Calculated properties

Crystal	System	Functional	Shortest bond from adsorbate N to surface Ru [Å]	Shortest hydrogen bond (N-H···O, from the adsorbate's H to the acceptor) [Å]	Largest change in N-N bond length on adsorption [Å]	Largest change in N-H bond length on adsorption [Å]
N$_2$H$_4$ on O-precovered Ru(0001) (quarter monolayer, hcp hollows, 2×2 periodicity)	intact molecule, surface coverage 0.99 nm^-2	r²SCAN+rVV10	2.18	2.14	0.017	0.009